According to DFT (r2SCAN), orthorhombic ordered Ta0.5Nb0.5P (space group Pmm2, no. 25) (Pmm2 atomic arrangement with 12% mixed pairs) has a ΔE relative to the Pmm2 ordered structure (25% unlike pairs) of 0.484 meV per atom.